Within r²SCAN+SOC, LaPdGeN (P4/nmm) is found to have a formation energy of -1.03 eV per atom.

Within PET-MAD-S 1.6 (machine-learned potential), In₄GaAs₂N₃ (C2/m) is found to have a formation energy of 0.19 eV per atom.

In₆AlP₂As₅ (R3m) was studied in DFT-PBEsol, where its formation energy equals -0.22 eV per atom.

the Zr-Mn compound Zr₄Mn (I4/m) was studied in hybrid DFT (HSE06) (remark: doubtful: it includes the strain energy of another functional's geometry), where its formation energy equals 0.27 eV per atom.

SnGe₃Te₄ (Cmc2₁) was studied in MACE-MPA-0 (machine-learned potential) (remark: doubtful: it includes the strain energy of another functional's geometry), where its formation energy equals -0.12 eV per atom.

Within DFT-PBEsol, Mg8Pd2Ag4SnSi (C2/m) is found to have a formation energy of -0.31 eV per atom.

Within TM, CuGa₂PSeS (C222₁) is found to have a formation energy of -0.43 eV per atom.

the Mn-Pt-Fe compound MnPtFe₁₀ (P1) was studied in DFT (r2SCAN) (remark: doubtful: it includes the strain energy of another functional's geometry), where its formation energy equals 0.38 eV per atom.

Within DFT-PBEsol, barium nickel oxide (BaNiO₂) (Cmcm) is found to have a formation energy of -1.88 eV per atom.

SrMg5Te2Se4 (C2) was studied in hybrid DFT (HSE06), where its formation energy equals -1.34 eV per atom.

InAl₃P₂As₂ (Cm) was studied in DFT-PBEsol, where its formation energy equals -0.42 eV per atom.

the Zr-Ir-Sn compound ZrIrSn (Pnma) was studied in DFT (r2SCAN), where its formation energy equals -0.68 eV per atom.